orthorhombic GaIr5Ta4 (Pmmm); r²SCAN; Ga 4p orbital occupancy per atom 2.3; occupied Ga 4p band center relative to the Fermi level -4.63 eV
tetragonal BaNdCuO5B (P4bm); r²SCAN+U; Ba 5p orbital occupancy per atom 5.9; VBM-referenced center of mass of the occupied Ba 5p partial DOS -11.31 eV; Nd 5d orbital occupancy per atom 1.2; VBM-referenced center of mass of the occupied Nd 5d partial DOS -3.27 eV; Cu 3d orbital occupancy per atom 9.2; VBM-referenced center of mass of the occupied Cu 3d partial DOS -3.58 eV
Ca12MgZn5 (Immm); r²SCAN; Zn 3d orbital occupancy per atom 10; occupied Zn 3d band center relative to the Fermi level -7.28 eV
tetragonal Sn4Pt3MnBa2 (P-4m2); r²SCAN; Ba 5p orbital occupancy per atom 6.0; occupied Ba 5p band center relative to the Fermi level -13.37 eV; Mn 3d orbital occupancy per atom 5.5; occupied Mn 3d band center relative to the Fermi level -3.37 eV; Pt 5d orbital occupancy per atom 9.2; occupied Pt 5d band center relative to the Fermi level -3.22 eV
orthorhombic Fe2Sc3Si3 (Cmcm); r²SCAN; Sc 3d orbital occupancy per atom 1.9; occupied Sc 3d band center relative to the Fermi level -2.00 eV; Fe 3d orbital occupancy per atom 6.9; occupied Fe 3d band center relative to the Fermi level -2.21 eV; Si 3p orbital occupancy per atom 3.3; occupied Si 3p band center relative to the Fermi level -3.14 eV
monoclinic InPtSr (P21/m); r²SCAN; Pt 5d orbital occupancy per atom 9.3; occupied Pt 5d band center relative to the Fermi level -2.99 eV; In 5s orbital occupancy per atom 1.4; occupied In 5s band center relative to the Fermi level -5.59 eV; In 5p orbital occupancy per atom 2.3; occupied In 5p band center relative to the Fermi level -2.67 eV
monoclinic Sc6As2S (C2/m); r²SCAN; Sc 3d orbital occupancy per atom 1.9; occupied Sc 3d band center relative to the Fermi level -1.74 eV; As 4s orbital occupancy per atom 1.6; occupied As 4s band center relative to the Fermi level -11.58 eV; As 4p orbital occupancy per atom 4.1; occupied As 4p band center relative to the Fermi level -3.58 eV
monoclinic C9H12N2O5 (P21); r²SCAN+rVV10; N 2p orbital occupancy per atom 3.9; VBM-referenced center of mass of the occupied N 2p partial DOS -6.00 eV
monoclinic IrEu2CaO6 (P21/c); r²SCAN; Eu 5d orbital occupancy per atom 1.0; occupied Eu 5d band center relative to the Fermi level -4.09 eV; Eu 4f orbital occupancy per atom 6.5; occupied Eu 4f band center relative to the Fermi level -0.73 eV; Ir 5d orbital occupancy per atom 6.4; occupied Ir 5d band center relative to the Fermi level -4.36 eV
trigonal PtMgSbO6 (P-31c); r²SCAN; Pt 5d orbital occupancy per atom 7.4; occupied Pt 5d band center relative to the Fermi level -4.22 eV; Sb 5s orbital occupancy per atom 0.7; occupied Sb 5s band center relative to the Fermi level -8.15 eV; Sb 5p orbital occupancy per atom 1.0; occupied Sb 5p band center relative to the Fermi level -5.20 eV
tetragonal Au3HfMg2 (P4/mmm); r²SCAN; Hf 5d orbital occupancy per atom 3.2; occupied Hf 5d band center relative to the Fermi level -2.69 eV; Au 5d orbital occupancy per atom 9.7; occupied Au 5d band center relative to the Fermi level -5.18 eV
orthorhombic AgK2RbO2 (Pnnm); r²SCAN; Rb 4p orbital occupancy per atom 6.0; VBM-referenced center of mass of the occupied Rb 4p partial DOS -10.95 eV; K 3p orbital occupancy per atom 6.0; VBM-referenced center of mass of the occupied K 3p partial DOS -13.27 eV; Ag 4d orbital occupancy per atom 9.6; VBM-referenced center of mass of the occupied Ag 4d partial DOS -3.41 eV
orthorhombic LiCs2AsO4 (Cmc21); r²SCAN; Cs 5p orbital occupancy per atom 5.9; VBM-referenced center of mass of the occupied Cs 5p partial DOS -6.49 eV; As 4s orbital occupancy per atom 0.5; VBM-referenced center of mass of the occupied As 4s partial DOS -7.42 eV; As 4p orbital occupancy per atom 1.2; VBM-referenced center of mass of the occupied As 4p partial DOS -3.71 eV
hexagonal AlGaZn3 (P63mc); r²SCAN; Zn 3d orbital occupancy per atom 10; occupied Zn 3d band center relative to the Fermi level -7.93 eV; Ga 4s orbital occupancy per atom 1.3; occupied Ga 4s band center relative to the Fermi level -6.00 eV; Ga 4p orbital occupancy per atom 2.5; occupied Ga 4p band center relative to the Fermi level -4.60 eV
rhombohedral C3H9AlO9 (R-3); r²SCAN+rVV10; O 2p orbital occupancy per atom 4.8; VBM-referenced center of mass of the occupied O 2p partial DOS -3.15 eV
orthorhombic K5AsS4Br2 (Amm2); r²SCAN+rVV10; K 3p orbital occupancy per atom 6.0; VBM-referenced center of mass of the occupied K 3p partial DOS -12.90 eV; As 4s orbital occupancy per atom 1.4; VBM-referenced center of mass of the occupied As 4s partial DOS -12.51 eV; As 4p orbital occupancy per atom 2.7; S 3p orbital occupancy per atom 4.9